crystal, space group, case, functional, calculated VBM–CBM gap [eV], measured
PtS2, R-3m, -, DD-r2SCANH, 1.99, PtS2 (P-3m1): band gap = 0.95 eV (layer-type structure)
ordered PbMgSe₀.₅Te₁.₅, P-4m2, -, GW (G0W0@r2SCAN), 1.11, -
VNi2Se6, C2/m, on the lattice of VNi2Te6, PBEsol+DMFT, 0.00, -
Ni₇Ti, P-6m2, fixed VNi₇ cell, DFT-HSE06, 0.00, -
PdIrHf, Cmcm, -, DFT-HSE06, 0.00, -
NbW2Al, P4/mmm, P4/mmm order with 67% unlike pairs, r2SCAN+SOC, 0.00, -
VMg₂O₃, Immm, under uniaxial strain of +1% in the [010] direction, DFT-HSE06, 3.23, -
BaTiAs2O8, P-3, "+4.5% biaxial strain in the (0001) plane, other dimensions held", DFT-HSE06, 4.35, -
Ga3AlSbAs3, P3m1, -, MS2, 0.00, -
ordered Ge₀.₁₂₅Si₀.₈₇₅, Cm, +0.8% isotropic strain within the (010) plane, GFN1-xTB (tight binding), 0.38, -
InSnTe2, P4/mmm, -, DFT (LDA), 0.00, -
PbScSe₃, Cmc2₁, -, MS-B86bl, 0.00, -
Cu₇CdO₈, P3m1, -1% isotropic strain within the (0001) plane, DFT-r2SCAN, 0.00, -
Sn₂Pd₃Ag₃, R3m, +6.75% [0001]/[1-100] shear strain, DFT-r2SCAN, 0.00, -
NbZn2In, P4/mmm, -, DFT-PBEsol, 0.00, -
RhKSe₂, R-3m, under uniaxial strain of -2% in the [0001] direction, DFT-HSE06, 1.84, -